Calculated properties

[MACE-MPA-0 (machine-learned potential)] WMo4C5 [Amm2]: shear modulus (Hill average) = 167.7 GPa, Young's modulus (Hill average) = 439.6 GPa, Poisson's ratio (Hill average) = 0.310, longitudinal speed of sound in a polycrystal = 7.761 km/s, transverse speed of sound in a polycrystal = 4.069 km/s, elastic Debye temperature = 622.9 K
[CHGNet 0.3.0 (machine-learned potential)] hcp Ir [P63/mmc]: energy relative to the fcc structure = -9.90 meV/atom